formula; space group; method; remark; average DOS within approximately ±0.4 eV of the Fermi level [states/eV per atom]
tetragonal Pd12AuSn3; P4/mmm, No. 123; r²SCAN; doubtful: the average over energy may be far from the value at the Fermi level itself, and can even change the other way; 0.668